## H-covered Si0.5Ge0.5(100) surface (2×1, 1 H on each dimer atom), etch step (*Ge)2(*GeH)SiF + HF(g) + H2O(g) → (*Ge)(*GeH)SiF2 + *GeH + H2O(g) (HF breaking the Si-Ge back bond, with H2O as the proton's relay), cleavage of the 2.39 Å bond of the Si initially coordinated by F at 1.61 Å and Ge at 2.38, 2.39 and 2.45 Å, cell area 1.22 nm²
r2SCAN+rVV10 results
remark: its k-points omit Γ, so the gap may be too wide; one random arrangement of the alloy
E_HOMO − E_vac of the slab before reaction: -5.23 eV
vacuum-referenced lowest unoccupied eigenvalue of the slab prior to the step: -3.58 eV
position of the slab's highest occupied electronic level after the step and loss of any gaseous product (vacuum level set to zero): -5.38 eV
lowest unoccupied energy level of the slab relative to vacuum after the reaction step and removal of any gaseous product: -3.63 eV

## reactant complex of the gas-phase ligand exchange Ir(CH2CHCHCH2)Cp + Al(CH3)3 → Ir(CH2CHCHCH2)(CH3) + Al(CH3)2Cp, singlet state
ωB97X-D3(BJ) results
entropy with respect to the infinitely separated reactants (298 K, 1 bar): -188.8 J/(mol K)
r(Ir–Al) for the extra bond linking the two reactants: 2.79 Å
Mayer bond index of the additional Ir–Al bond joining the two reactants: 0.26
Σq_Hirshfeld (atoms of reactant 1): 0.38 e

## substitutional Mn at a lattice site 0.8 Å below the stepped Ru(10-15) surface
rev-vdW-DF2 results
remark: its moment differs between functionals, so its structure may too
change in slab magnetic moment: 2.1 Bohr magnetons

## sapphire (alumina), Y_Al–La_Al pair, charge-state-specific ground-state geometry
r²SCAN results
remark: not checked against measurements
(0/+) level relative to the valence band maximum: 0.46 eV
∂(ε(+1/0) − E_VBM)/∂P: 4 meV/GPa
d(E_C − E_T)/dp, +1/0 level: 45 meV/GPa

## IGZO (InGaZnO4) (P2/m, No. 10), N_O–Li_Zn pair, cation-ordered cell, O site with 2 Ga + 2 Zn neighbours and average bond length 2.03 Å, M = 1 μB at charge +1, M = 0 μB at charge 0
r²SCAN results
remark: one charge is never the lowest (negative U); the spin is unsure; this method missed its lab check
(0/+) level relative to the valence band maximum: 0.62 eV
(0/+) level's depth below the conduction band minimum: 1.18 eV

## bond-switching model of amorphous SiO2 at normal density, reaction Si-O + H2 → Si-H + H-O of one molecule with one Si-O bond, local geometry of one site selected for a low transition state: Si–O 1.64 Å, Si–O–Si 129°, 4 O nearest neighbours at the attacked Si, 2 Si at the leaving O
transition-state theory on r2SCAN+rVV10 results
remark: not checked against measurements; the glass is a bond-switching model; may be several orders of magnitude too high; no tunnelling or back reaction
intrinsic rate constant at 25 °C with the molecule in place at the bond (log10 of the value in s⁻¹): -24.4
log10 of the rate in s⁻¹, normalized per bond, at the equilibrium gas loading for 1 bar and 25 °C: -28.0

## TaN (P-6m2), Ir migration by the interstitial mechanism
r²SCAN results
iridium Bader net charge in the minimum-energy state: -1.02 e
m_Ir, lowest-energy state: 0 Bohr magnetons
ΔV_rel (ground state): 27.4 Å³
shortest Ir-N distance in the lowest-energy state: 2.00 Å
shortest Ir-Ta distance in the lowest-energy state: 2.37 Å

## reaction Ru(acac)3* → Ru(CH3C(O)CC(CH3)O)(acac)2* + H* on Al-terminated RuAl(100) precovered with 11.2 H per nm², 1.61 nm² cell, acac: acetylacetonate
harmonic transition-state theory on rev-vdW-DF2 results
remark: this method missed its lab check on clean surfaces' barriers; the barrier may be far too high, as the path may not begin at the reactant's lowest pose; may be too fast, as any rise to the separated fragments isn't counted
base-10 logarithm of the forward reaction rate constant in s⁻¹ at 200 °C: -12.0
base-10 logarithm of the forward reaction rate constant in s⁻¹ at 300 °C: -8.0
base-10 logarithm of the forward reaction rate constant in s⁻¹ at 400 °C: -5.2

## amorphous gallium zinc oxide with an atomic Ga:Zn ratio of 5:1, Zn atom (bonded to 4 O; to 6 O without the defect; 2.60 Å from the defect) at an O vacancy (charge 0; the missing O was bonded to 3 Ga and 1 Zn; nearest metals Ga at 1.4 Å, Ga at 1.8 Å, Zn at 2.6 Å, Ga at 2.8 Å and Ga at 3.5 Å)
HSE06 on r2SCAN geometries results
remark: such values missed their lab check; a learned potential made the glass; includes a lasting rearrangement of the glass
zinc-67 quadrupolar coupling C_Q: 14.0 MHz

## HZO (HfZrO4) (P-1, No. 2), Ga_Hf, ordered alloy
r²SCAN results
nearest-neighbour Ga–O distance, charge state +1: 1.93 Å
off-center distance of the Ga dopant, charge state +1: 0.16 Å

## bare MgO(100), F atom (in C4F5; bonded to C, and to Mg of the surface; one of 2 alike) of reacted hexafluorobutadiene (split into C4F5 (on Mg and O) and F (on Mg)), coverage 0.71 per nm²
r2SCAN ΔSCF on r2SCAN+rVV10 geometries results
remark: not checked against measurements; other products may be lower
ΔBE F 1s vs. gaseous C4F6 reference (F bonded to C, r(F–C) 1.35 Å): -2.28 eV
initial-state part of the F 1s shift (relative to F bonded to C in gaseous C4F6, F-C 1.35 Å): -0.99 eV
final-state (screening) part of the F 1s shift (relative to F bonded to C in gaseous C4F6, F-C 1.35 Å): -1.29 eV

## bare hexagonal La2O3(0001), ordered monolayer of the alcohol C10H5F17O (R-OH → RO* + H*, R = 1H,1H,2H,2H-perfluorodecyl, H* on a surface anion), 2.49 molecules per nm², 1 per cell
BEEF-vdW on rev-vdW-DF2 geometries results
remark: this kind of calculation missed its lab check; such changes were mostly too negative; includes a rearrangement of the surface
vacuum level shift ΔE_vac on coating, excluding band bending: -1.01 eV

## amorphous In-Ga oxide (In:Ga = 1:2), Ga atom (bonded to 4 O; 2.21 Å from the defect) at interstitial H (charge +1; as a hydroxyl; nearest metals Ga at 2.2 Å, Ga at 2.4 Å, Ga at 2.7 Å, Ga at 2.7 Å and Ga at 2.8 Å)
LAK on r2SCAN geometries results
remark: such values missed their lab check; a learned potential made the glass; includes a lasting rearrangement of the glass
⁷¹Ga NMR quadrupolar coupling parameter C_Q: -15.6 MHz

## layered hexagonal (held flat) GaN with Zn on 8.33% of the cation sites and Hf on 8.33% of the cation sites, clamped to the wurtzite phase's (0001) plane at -2% biaxial strain, one quasi-random Ga40Zn4Hf4N48 cell
r²SCAN results
remark: not checked against measurements
a: 3.163 Å
lattice constant c: 5.324 Å

## β-Ga2O3 (C2/m), vacancy of O next to a vacancy of O, charge +1, spin 1/2, on the O site with 3 Ga at a mean 1.91 Å and the O site with 3 Ga at a mean 1.87 Å, about C1 symmetry, nucleus: Ga with 5 O at 1.90 to 2.03 Å, 3.57 Å from the atom with the most spin
HSE06 results
remark: this charge is never the stable one; the isotropic part lacks core polarization
gallium-69 hyperfine parameter along the principal axis of weakest coupling: 172 MHz
intermediate-magnitude principal value of the ⁶⁹Ga hyperfine tensor: 172 MHz
largest-magnitude principal value of the ⁶⁹Ga hyperfine tensor: 206 MHz

## Gd-substituted Pbca HfO2 (antipolar orthorhombic), Gd/(all cations) = 6.25%, compensating O vacancy site fraction = 1.56%, lattice-matched to the polar phase's (111) plane under 0% biaxial strain, own minimum-energy orientation, cation disorder from a single Hf30Gd2O63 SQS
r2SCAN+rVV10 results
remark: not checked against measurements
shortest cell edge in the pseudocubic setting: 5.043 Å
intermediate pseudocubic lattice constant: 5.075 Å
longest pseudocubic lattice constant: 5.231 Å

## O3* → O2* + O* on Rh(111) precovered with 1.3 hfac nm⁻², 1.57 nm² cell, hfac: hexafluoroacetylacetonate
r2SCAN+rVV10//rev-vdW-DF2 results
remark: the same calculation in rev-vdW-DF2 missed its lab check on clean surfaces' barriers; no saddle, as the path falls straight to the products; the slab's lower magnetic state isn't used; a reactant or product has no intact minimum
peak energy of the proposed pathway relative to the adsorbed products at infinite separation: 2.57 eV
E_max(proposed path) − E(gas-phase reactant): -3.21 eV

## unmodified cobalt (0001), ordered monolayer of the alcohol C18H38O (R-OH → RO* + ½ H2, R = octadecyl), surface density 4.76 molecules per nm², 1 in each cell
optB88-vdW on rev-vdW-DF2 geometries results
remark: this kind of calculation missed its lab check; such changes were mostly too negative; noisy by about 0.05 eV
work-function modification Δϕ due to the coating: -2.06 eV

## zirconium carbide (ZrC) (Fm-3m, No. 225), migration of the iridium interstitial
r²SCAN results
iridium Bader net charge in the minimum-energy state: -1.33 e
m_Ir, lowest-energy state: 0 Bohr magnetons
ΔV_rel (ground state): 23.2 Å³
shortest Ir-C distance in the lowest-energy state: 2.08 Å
shortest Ir-Zr distance in the lowest-energy state: 2.54 Å

## diamond-cubic germanium (Fd-3m, No. 227), Pt_Ge, at the measured lattice, charge +1, spin 1/2, about C3v symmetry, nucleus: Ge with 1 Pt at 2.41 Å and 3 Ge at 2.44 to 2.48 Å, 2.41 Å from the atom with the most spin, mean of 3 alike
HSE06 results
remark: sensitive to the k-mesh; rough, as it's sensitive to the k-mesh; the isotropic part lacks core polarization
a_iso(⁷³Ge): -4.64 MHz
⁷³Ge axial hyperfine parameter b (defined by A∥ = a + 2b): -1.48 MHz

## adsorbate-free AlN(10-10), ordered monolayer of the thiol C11H22S (R-SH → RS* + H*, R = undec-10-enyl, H* on a surface anion), surface density 4.32 molecules per nm², 2 in each cell
rev-vdW-DF2 results
remark: this kind of calculation missed its lab check; such tilts were far too large
avg. tail tilt vs. surface normal: 39.5 °

## the product complex of the gas-phase ligand exchange MoO2(acac)2 + SiH(CH3)3 → MoH(O)2(acac) + Si(CH3)3(OC(CH3)(CHC(CH3)(O))), singlet; acac: acetylacetonate
r2SCAN-D4//ωB97X-D3(BJ) results
remark: not checked against measurements
relative enthalpy at 298 K (vs. separated reactants): 16.8 kJ mol⁻¹

## amorphous indium zinc oxide with an atomic In:Zn ratio of 2:1, O atom (bonded to 4 In; 3.17 Å from the defect) at an O vacancy (charge 0; the missing O was bonded to 3 In; nearest metals In at 1.6 Å, In at 2.0 Å, In at 2.1 Å, Zn at 3.6 Å and Zn at 3.6 Å)
LAK on r2SCAN geometries results
remark: such values missed their lab check; a learned potential made the glass; the sign means little, as η is near 1
¹⁷O C_Q: 1.70 MHz

## slab of Si(001) with an otherwise unterminated 2×1 surface, band of the bend of SiH bonded to Ge and two Si (the lower in wavenumber of 2 such; one mode per cell) at the reacting site before the step H* + Cl* → HCl(g) (at the two atoms of one dimer (Si-H and Ge-Cl)), 2.4 nm² per periodic cell
rev-vdW-DF2 results
remark: not checked against measurements
IR intensity per cell with the field normal to the surface: 0.1 km/mol

## monolayer of GaInSe3 adopting the α-In2Se3 structure, layer sequence Se–In–Se–Ga–Se from top to bottom, reversed polarity (4-fold metal at top), cell clamped to the polar one (4-fold metal at bottom)
r²SCAN results
remark: not checked against measurements
ΔE_tot w.r.t. the polar polymorph: 468.10 meV per 5-atom cell
electrostatic potential difference (top vacuum minus bottom vacuum): 1.136 V

## β-Si3N4(0001) with 6.0 NH2 and 6.0 NH per nm², band of the antisymmetric N-C stretch of CH3 bonded to N (one mode per cell) at the reacting site after the step N-H* + Mo(NtBu)2(NMe2)2 → N-Mo(NtBu)2(NMe2)* + HNMe2, 1.5 nm² cell
r2SCAN+rVV10 results
remark: such values missed their lab check in r2SCAN+rVV10; the product may have lower forms
harmonic vibrational wavenumber ν̃: 1182 cm^-1

## α-AlF3(01-12), six-coordinated site, reaction Al(OH)2* + F* + H2O(g) → Al(OH)3* + HF(g) at a top Al atom (originally bonded to 6 F), 1.92 nm² slab cell
ωB97M-V//r2SCAN+rVV10 results
remark: not checked against measurements; a state may be metastable
reaction energy of the ligand's uptake: 0.16 eV

## wurtzite gallium nitride, V_N–S_N pair, charge 0, Cs symmetry, local vibrational mode: the 2nd highest of 3, in a phonon gap
HSE06 at r2SCAN's lattice results
remark: its lab check passed, but had no case like this; the structure may be metastable in r2SCAN
ω_harm: 373 cm^-1

## bare a-HfO2, C atom (in C3H9Si; bonded to 3 H and Si; C-Si 1.85 Å; one of 2 alike) of reacted SiMe3Cl (split into C3H9Si (on O) and Cl (on Hf)), surface concentration Γ = 0.84 nm⁻²
r2SCAN ΔSCF on r2SCAN+rVV10 geometries results
remark: not checked against measurements; one small patch, and a learned potential made the glass; other products may be lower
C 1s core-electron binding energy shift (ΔCEBE) from the C site with 3 H and one Si as bonded neighbours in an isolated SiMe3Cl molecule: -1.15 eV
initial-state C 1s chemical shift relative to C bonded to 3 H and Si in gaseous chlorotrimethylsilane (SiMe3Cl): -0.05 eV
ΔBE_FS(C 1s) vs. C bonded to 3 H and Si in gas-phase (CH3)3SiCl: -1.10 eV

## [Hf(C7H5O2)(OH)3(H2O)2] in aqueous solution, distorted pentagonal bipyramidal, singlet, ligand bound by 2 carboxyl O; ligand, in any protonation state: benzoate
ωB97M-V/SMD//B3LYP-D4 with no outer waters results
q_IAO(Hf): 1.71 e
intrinsic atomic orbital charge on the benzoate ligand: -0.57 e
average H2O ligand charge (IAO): 0.18 e
average OH ligand charge (IAO): -0.50 e
highest IAO charge on any H atom: 0.443 e

## FE-phase HfO2 (Pca21) with [Y] = 12.5% of cation sites, compensating [V_O] = 3.12% of O sites and the dopants filling consecutive cation c-planes one by one, tetragonal-phase-mediated homogeneous ferroelectric switching, Hf28Y4O62 supercell, zero external stress
r2SCAN+rVV10 results
remark: not checked against measurements; a more distorted form of the stress-free polar phase is lower
transition-state energy for polarization switching, relative to the initial polar state: 34.6 meV per formula unit
energy of the polarization-reversed state with respect to the starting state, for a fixed dopant arrangement: 11.3 meV per formula unit

## an O vacancy near the interface of Si4O5N2 on Si(001), 1.3 Å into the Si from interface 2, total charge 0, reaction: Si-Si + H2 → Si-H + H-Si
r2SCAN+rVV10 results
remark: one path at one site in one model; not checked against measurements
energy barrier from the initial state to the transition state: 0.99 eV
activation energy for the reverse reaction, E_a,r: 1.42 eV
energy change of the reaction (products minus reactants): -0.43 eV